Within r²SCAN, an O atom (bonded to 4 Zn; 3.04 Å from the defect) at interstitial H (charge +1; as a hydroxyl; nearest metals Zn at 2.4 Å, In at 2.7 Å, In at 2.9 Å, Zn at 2.9 Å and In at 2.9 Å) in InGaZnO$_4$ with an amorphous structure (remark: such values missed their lab check; a learned potential made the glass; includes a lasting rearrangement of the glass) is found to have a quadrupole coupling C_Q of ¹⁷O of 2.54 MHz and a field-gradient asymmetry η of 0.66.